Simulation summary

## D022 vanadium trialuminide [I4/mmm, tetragonal], Ag substituting for vanadium, substituted fraction x = 1/9
LDA results
remark: doubtful: it includes the strain energy of another functional's geometry
substitution energy E_sub: 1.92 eV

## orthorhombic ZnP2O4H4 [Pmma, orthorhombic], Cl substituting for O (2-fold site), substituted fraction x = 1/16
optB88-vdW results
remark: doubtful: it includes the strain energy of another functional's geometry
substitution energy E_sub: 4.39 eV

## orthorhombic ordered MgS0.25Te0.75 [Pmn21, orthorhombic], Se substituting for S, substituted fraction x = 1/4
LDA results
remark: doubtful: it includes the strain energy of another functional's geometry
substitution energy E_sub: 0.51 eV

## FeSi-type cobalt monosilicide, vanadium substituting for Co, substituted fraction x = 1/16
LDA results
remark: doubtful: it includes the strain energy of another functional's geometry
substitution energy E_sub: 1.91 eV

## cubic Pt2Ba [Fd-3m, cubic], Pd substituting for Pt, substituted fraction x = 1/16
LDA results
remark: doubtful: it includes the strain energy of another functional's geometry
substitution energy E_sub: 0.19 eV

## hexagonal SnTi2 [P63/mmc, hexagonal], Bi substituting for Sn, substituted fraction x = 1/12
PET-OMAD-S (machine-learned potential) results
substitution energy E_sub: 0.74 eV

## orthorhombic CrWO4 [Cmmm, orthorhombic], Bi substituting for W, substituted fraction x = 1/4
r2SCAN results
remark: not the ground state; doubtful: the cells may differ in a second way, such as a distortion that only some of them made, so their differences needn't come from the stated change
substitution energy E_sub: 3.32 eV

## trigonal tantalum disilicide (TaSi2) [P3112, trigonal], Be substituting for Si, substituted fraction x = 1/18
PBEsol results
substitution energy E_sub: 0.68 eV

## monoclinic SnHfS4 [C2/m, monoclinic], Ti substituting for Sn, substituted fraction x = 1/6
rev-vdW-DF2 results
remark: doubtful: it includes the strain energy of another functional's geometry
substitution energy E_sub: -3.28 eV

## hexagonal Ta4SrO11 [P6322, hexagonal], Ag substituting for Ta (site 1 of 2), substituted fraction x = 1/8
r2SCAN results
substitution energy E_sub: 13.82 eV

## tetragonal NiPdGe [P4/nmm, tetragonal], Pb substituting for Pd, substituted fraction x = 1/8
LAK results
remark: doubtful: it includes the strain energy of another functional's geometry
substitution energy E_sub: 3.34 eV

## hexagonal Pd5Ir [P-6m2, hexagonal], Ag substituting for Pd (site 2 of 3), substituted fraction x = 1/45
PET-OMAD-S (machine-learned potential) results
substitution energy E_sub: 0.04 eV

## monoclinic lutetium vanadate (LuVO4) [C2/c, monoclinic], Sc substituting for Lu, substituted fraction x = 1/4
vdW-DF-cx results
remark: doubtful: it includes the strain energy of another functional's geometry
substitution energy E_sub: 0.52 eV

## orthorhombic Ag2GeSSe2 [Cmc21, orthorhombic], Si substituting for Ge, substituted fraction x = 1/6
PET-MAD-S 1.6 (machine-learned potential) results
substitution energy E_sub: -0.71 eV

## Sr3Zr2RuO9 [P4/mmm], Y substituting for Sr (site 1 of 2), 1 in 6
HSE06 results
substitution energy E_sub: -0.49 eV

## tetragonal Ni2PtFe [P4/mmm, tetragonal], Pd substituting for Ni, substituted fraction x = 1/16
PBEsol results
substitution energy E_sub: 0.23 eV

## orthorhombic Ga5Pd2Sr [Immm, orthorhombic], La substituting for Sr, substituted fraction x = 1/4
HSE06 results
remark: doubtful: it includes the strain energy of another functional's geometry
substitution energy E_sub: -0.93 eV

## orthorhombic scandium orthoniobate (ScNbO4) [Pnc2, orthorhombic], Ta substituting for Nb, substituted fraction x = 1/8
HSE06 results
remark: doubtful: it includes the strain energy of another functional's geometry
substitution energy E_sub: -0.53 eV

## mitrofanovite Pt3Te4 [R-3m], Ag substituting for Pt (next to 3 Pt and 3 Te), 1 in 12
HSE06 results
remark: doubtful: it includes the strain energy of another functional's geometry
substitution energy E_sub: 1.51 eV

## orthorhombic CaZrO3 [Pnma], Sr substituting for Zr, 1 in 8
SOGGA11 results
remark: doubtful: it includes the strain energy of another functional's geometry
substitution energy E_sub: 8.61 eV

## Cu2ZnAlSe4 [I-42m], Ga substituting for Al, 1 in 4
PET-OMat-S (machine-learned potential) results
substitution energy E_sub: 0.61 eV

## tetragonal Al3Au4La2Si [P-4m2, tetragonal], Zn substituting for Au (site 1 of 3), substituted fraction x = 1/16
r2SCAN results
substitution energy E_sub: 0.62 eV

## rhombohedral RhMgSr2O6 [R-3, rhombohedral], Eu substituting for Sr, substituted fraction x = 1/6
r2SCAN results
remark: not the ground state; doubtful
substitution energy E_sub: -1.29 eV

## tetragonal AlPt3 [P4/mbm, tetragonal], Sc substituting for Al, substituted fraction x = 1/8
vdW-DF-cx results
remark: doubtful: it includes the strain energy of another functional's geometry
substitution energy E_sub: -1.14 eV